| crystal | space group | measured | method | shear modulus of elasticity [GPa] | tensile modulus [GPa] |
|---|---|---|---|---|---|
| monoclinic CuLaTeS | P21/c, no. 14 | - | r2SCAN+rVV10 | 37 | 94 |
| orthorhombic LiAsN2 | Pna21, no. 33 | - | DFT (r2SCAN) | 78 | 190 |
| monoclinic Sn8TiPb23Te32 | Cm, no. 8 | - | r2SCAN+rVV10 | 24 | 60 |
| Rh2In5 | C2/m | - | DFT (r2SCAN) | 33 | 90 |
| NdMn4Si2 | Cmmm | - | DFT (r2SCAN) | 70 | 164 |
| tetragonal Ag3SiS4 | I-42m, no. 121 | - | r2SCAN+rVV10 | 12 | 33 |
| trigonal Al2BaSi2O8 | P-3, no. 147 | Al2BaSi2O8 (celsian, C2/c): Young's modulus = 100 GPa (298 K, flexure modulus) | DFT (r2SCAN) | 38 | 100 |
| monoclinic Al2Zn5S8 | C2, no. 5 | - | DFT (r2SCAN) | 33 | 86 |